DFT results

At the WC level, a vanadium-on-Ti substitution in Zn3Ti3N (Fd-3m) (substitution level 1/12) (remark: doubtful: it includes the strain energy of another functional's geometry) shows a ΔE_sub of 0.64 eV.
At the PET-MAD-S 1.6 (machine-learned potential) level, a Sc-on-Zr substitution in CoRhZr4 (I422) (substitution level 1/16) shows a ΔE_sub of -0.11 eV.
According to rVV10, Al substituting for Ga (site 2 of 3) in In3Ga3SeTe5 (Cm) (1 in 9) has a ΔE_sub of -0.24 eV.
At the GGA-PBEsol level, an Au-on-Si substitution in monoclinic Pt3Si (substitution level 1/8) shows a ΔE_sub of 3.13 eV.
At the PET-OMat-S (machine-learned potential) level, Ca substituting for Ba (next to 3 O) in Ba6IrO2 (C2/m) (1 in 18) shows a ΔE_sub of -0.18 eV.
At the GGA-PBEsol level, a Ta-on-Ca substitution (10-fold site) in Ca3SiO (Imma) (substitution level 1/18) (remark: doubtful) shows a ΔE_sub of 3.57 eV.
According to r2SCAN+SOC, a Pd-on-Pt substitution (site 1 of 3) in Cu8Ni3Pt5 (C2/m) (substitution level 1/15) (remark: doubtful: it includes the strain energy of another functional's geometry) has a ΔE_sub of 0.23 eV.
At the PET-OMat-S (machine-learned potential) level, La substituting for Pu in PuCl3 (P63/m) (1 in 6) shows a ΔE_sub of -1.75 eV.
At the HSE level, an Al-on-Ga substitution (site 2 of 3) in SnGa4Zn3La2 (C222) (substitution level 1/12) shows a ΔE_sub of 0.17 eV.
At the r2SCAN+rVV10 level, a substitutional Ni impurity in rhombohedral Sb (substitution level 1/32) shows a ΔE_sub of 1.21 eV.
According to r²SCAN, a Lu-on-Ta substitution in wolframite-type TaScO4 (substitution level 1/4) has a ΔE_sub of 4.40 eV.
At the r²SCAN level, a Nb-on-Hf substitution in Cu4IrHf (F-43m) (substitution level 1/4) shows a ΔE_sub of 0.71 eV.